Calculated properties

formula & space group & case & functional & remark & result \\
\hline
dissociative electron capture by ZnF(NH2) in the gas phase giving ZnF + NH2⁻ & - & - & CCSD(T)//ωB97X-D3(BJ) & not checked against measurements & 0 K thermochemical limit for the reaction 2.90 eV \\
NH on Si0.5Ge0.5(100)-(2×1):H, one H on every dimer atom & - & coverage 0.82 per nm², reacted: NH2 (with H from the surface, on Si) & r2SCAN+rVV10 & not checked against measurements; one random arrangement of the alloy; other products may be lower & adsorption energy of the reacted state relative to the gas-phase molecule (negative if exothermic) -4.71 eV \\
the reaction MoH2(Cp)* → MoH(Cp)* + H* on Si-terminated hexagonal MoSi2(10-11) & - & - & rev-vdW-DF2 & - & length of the breaking Mo-H bond in the transition state 2.47 Å; absolute value of the transition-state imaginary frequency, frozen slab 568 cm^-1; Bader charge on the adsorbate in the transition state (net) -0.02 e; ΔE_ZPE‡ for the forward reaction -0.05 eV \\
gas-phase dissociation Rh(Me-amd)(cod)⁺ → Rh(Me-amd) + cod⁺ & - & Me-amd: N,N'-dimethylacetamidinato, cod: 1,5-cyclooctadiene & ωB97M-V//ωB97X-D3(BJ) & not checked against measurements; a ground state's spin is unsure & dissociation energy (T = 0 K) 5.66 eV \\
SiN:H (amorphous, H content 20 at.%, model Si44N62H26) & - & reaction Si-N + CH3OH → Si-OCH3 + H-N of one molecule with one Si-N bond, mean of representative bonds, n = 3 & rev-vdW-DF2 on r2SCAN+rVV10 geometries & barely checked against measurements; the glass is a bond-switching model; probably about 0.2 eV too low, to judge by coupled cluster on molecules; many such bonds gave no path; at some sites the attacked bond doesn't fully break; a higher saddle may lie on the way; at some sites it includes the molecule's move from another atom, where it may react more easily & activation energy relative to the molecule's lowest-energy state next to the bond 1.76 eV \\
monoclinic ZrO2 & P21/c & Co on Zr's site, net spin 4 μB at charge -1 and 3 μB at charge -2 & HISS & this method missed its lab check & (-2/-1) CTL above the VBM 2.32 eV; (-2/-1) CTL below the CBM 3.81 eV \\
gas-phase bond fission of MoF5(OH) yielding MoF4(OH) + F & - & - & CCSD(T)//ωB97X-D3(BJ) & not checked against measurements; some of this molecule's thresholds have a large triples correction & bond dissociation energy D_0 3.47 eV \\
β-Ga2O3 (C2/m) with Sn on 2.5% of the Ga sites (9.5×10²⁰ cm⁻³) & - & periodic array of neutral dopants, site beside 6 O, at the undoped r2SCAN lattice, no spin-orbit coupling & TASK on r2SCAN geometries & the same calculation in HSE06 missed its lab check & ΔE_BM (pristine host, rigid-band model, equal electron density) 0.982 eV; optical mass for the same number of electrons added to the frozen bands of the undoped host 0.438 m0; unscreened intraband plasma energy ħω_p of the dopant-free host with the Fermi level rigidly shifted to the same electron density 1.73 eV \\
amorphous In-Ga-Zn-O (In:Ga:Zn = 4:2:3) & - & Ga atom (with a share of the trapped electrons; neighbours O at 1.86, 1.87 and 1.90 Å; nearest metal In at 2.66 Å; 3.66 Å from the defect) at an O vacancy holding one H (charge -1; as H on metal; the missing O was bonded to 2 In and 1 Ga; nearest metals Ga at 1.7 Å, In at 2.1 Å, Zn at 2.7 Å, In at 3.4 Å and Zn at 3.5 Å) & r2SCAN ΔSCF & not checked against measurements; a learned potential made the glass; it may ionize in a larger cell; metals trap two of the electrons, and in HSE06 such forms are almost never as stable as charge +1; includes a lasting rearrangement of the glass; without the cell's charged background, about 0.2 eV higher per unit of positive charge & Ga 2p BE shift vs. mean Ga BE of the defect-free film -0.62 eV \\
first intermediate in the aqueous cleavage of the Si-Cl bond of SiCl3-Cl by water & - & 3 further explicit waters, in pure water, associative path; at this point: adduct & B3LYP-D4/C-PCM & - & Si(central)–Cl(leaving) bond length 2.108 Å; new-bond length d(Si–O) 1.816 Å; angle subtended at the central atom by the added group and the leaving group 87 ° \\
amorphous In-Ga-Zn-O (In:Ga:Zn = 1:3:6) & - & O vacancy (charge +1; the missing O was bonded to 1 Ga and 2 Zn; nearest metals Zn at 1.8 Å, Ga at 1.8 Å, Ga at 2.8 Å, Zn at 2.9 Å and Zn at 3.4 Å) & r²SCAN & not checked against measurements; a learned potential made the glass; it may ionize in a larger cell; this form is never the stable one in HSE06 & standard deviation σ of the entire In, Ga and H hyperfine pattern in ESR 36.3 mT; overall ESR hyperfine broadening from In, Ga and H nuclei (standard deviation σ, single dominant nucleus excluded) 15.5 mT; participation ratio (PR) of the spin density as a fraction of a roughly 150-atom cell 0.073 \\
reaction Al(CH3CH(CH2)CH3)2(acac)* → Al(CH3CH(CH2)CH3)(acac)* + CH3CH(CH2)CH3* on Al-terminated θ-CuAl2(001) & - & acac: acetylacetonate & rev-vdW-DF2 & this method missed its lab check; the saddle has no imaginary mode on a rigid slab & activation energy from the adsorbed reactant 0.66 eV; transition-state energy referenced to the vapor-phase reactant -1.39 eV \\
amorphous In-Hf-Zn-O (In:Hf:Zn = 3:1:2) & - & - & r²SCAN & a learned potential made the glass; not checked against measurements; sensitive to soft modes & ionic part of the static dielectric constant 13.2 \\
Cl loss from SiCl3OC(CH3)(CHC(CH3)(O))* to form SiCl2OC(CH3)(CHC(CH3)(O))* + Cl* on PtSi(011) (Si-terminated, axis convention b < a < c) & - & - & r2SCAN+rVV10//rev-vdW-DF2 & the same calculation in rev-vdW-DF2 missed its lab check & transition-state energy referenced to the vapor-phase reactant -2.00 eV \\
bare RuAl (110) substrate & - & surface Al atom (bonded to 6 Ru and Al, and to O of the adsorbate; 0.1 Å above the adsorbate-free surface's top heavy atom) beside intact adsorbed Ti(OMe)4, adsorbate coverage of 1.00 per nm² & PBEsol ΔSCF on r2SCAN+rVV10 geometries & its lab check passed, but had no case like this; its calibration, in a metal, may not carry over & Al 2p3/2 binding energy (referenced to the Fermi level, calibrated to one measured line) 72.22 eV \\
Ruddlesden-Popper Ca2HfO4 & - & stress-free, space group Pbca, the ideal Ruddlesden-Popper cell's axes a ≤ b & PBEsol & - & a 4.019 Å; length of lattice vector b 4.019 Å; unit cell parameter c 11.767 Å; volume per formula unit 95.00 Å^3 \\
the reactant complex of the gas-phase protolysis TaCl5 + H2O2 → Ta(OOH)Cl4 + HCl & - & singlet & PW6B95-D3(BJ)//ωB97X-D3(BJ) & not checked against measurements & ΔH(298 K) relative to separated reactants -63.7 kJ mol⁻¹ \\
bcc Ta(110) / MnP-type NiSi(010) junction & - & written bottom/top, 11:3 surface unit cells matched, mismatch strain up to 0.8%, each crystal twisted by 7° from the previous one (close-packed rows) & r2SCAN + Landauer transport & this method missed its lab check on sharp joins of pure metals; an idealized interface; a lower structure may exist & areal resistance 2.14 fΩ m²; mean reflection coefficient for electrons arriving from the bottom Ta layer 82.4 %; R̄ for electrons incident from the upper NiSi 46.0 %; Landauer conductance divided by cross-sectional area 0.3002 ×10¹⁵ S/m² \\
reaction Al(CH3CH(CH2)CH3)3Cl* + NiCl* → Al(CH3CH(CH2)CH3)2Cl* + Ni(CH3CH(CH2)CH3)Cl* on Al/Ni-terminated NiAl(110) & - & - & harmonic transition-state theory on rev-vdW-DF2 & this method missed its lab check on barriers; only an estimate, as no saddle converged & lg(k_f/s⁻¹) at 200 °C, site-normalised, unit coverages 10.4; lg(k_f/s⁻¹) at 300 °C, site-normalised, unit coverages 10.9; lg(k_f/s⁻¹) at 400 °C, site-normalised, unit coverages 11.3; 300 °C reverse rate constant per site at unit coverages, log10(k/s⁻¹) 0.9 \\
bare GaAs (110) substrate & - & Mo atom (in ClMoO2; bonded to 2 O and Cl, and to As of the surface) of the adsorbed product of the step MoO2Cl2 → MoO2Cl* + Cl*, adsorbate coverage of 0.74 per nm² & HSE06 ΔSCF on r2SCAN+rVV10 geometries & its lab check passed, but had no case like this; its calibration, in a metal, may not carry over; the product may have lower forms; less sure, as electrons probably drifted into a level that the hole pulls down; functionals disagree widely; less sure for a transition metal in a compound & Mo 3d5/2 core-electron binding energy (CEBE) from the adsorbate-free substrate's vacuum level on a scale anchored to one measured line 236.46 eV \\
the reaction CH* → C* + H* on Pt(111) & - & - & rev-vdW-DF2 & - & length of the breaking C-H bond in the transition state 1.54 Å; absolute value of the transition-state imaginary frequency, frozen slab 922 cm^-1; Bader charge on the adsorbate in the transition state (net) -0.18 e; ΔE_ZPE‡ for the forward reaction -0.13 eV \\
reaction IrH(PF3)4(g) + SiH4(g) → IrSi(s) + 4 PF3(g) + 5/2 H2(g) & - & - & ωB97M(2) with measured sublimation enthalpies and rev-vdW-DF2's formation energy of the solid & the same calculation in ωB97M-V missed its lab check & heat of reaction at 298 K (ΔH) 1.57 eV \\
α-quartz SiO2(0001) with 9.7 geminal silanols per nm² & - & etch step (*O)2SiF(OH) + HF(g) → (*O)SiF2(OH) + *OH (HF breaking the Si-O back bond), 1.44 nm² cell & transition-state theory on ωB97M-V//r2SCAN+rVV10 with a CCSD(T) cluster correction & r2SCAN+rVV10 missed its lab check on barriers & log10 of the rate in s⁻¹ at which a free site reacts over the barrier with the gas at 1 Torr, 25 °C -20.0; log10 of the rate in s⁻¹ at which a free site reacts over the barrier with the gas at 1 Torr, 250 °C -10.4; log10 of the rate in s⁻¹ at which a free site reacts over the barrier with the gas at 1 Torr, 600 °C -5.2; log10 of the surface reaction rate constant in s⁻¹ at 25 °C, from the adsorbed state -16.9; log10 of the surface reaction rate constant in s⁻¹ at 250 °C, from the adsorbed state -4.3; log10 of the surface reaction rate constant in s⁻¹ at 600 °C, from the adsorbed state 2.4 \\
monoclinic Ga2O3 & - & complex formed by lithium on the gallium site and hydrogen at an interstitial site, charge-state-specific ground-state geometry & r²SCAN & the supercell may bias an open shell's anisotropy; not checked against measurements & strain derivative of the formation energy in charge state 0 under tensile biaxial strain in the (001) plane -97 meV/%; strain derivative of the defect formation energy under uniaxial tension along [100], charge state 0 -66 meV/% \\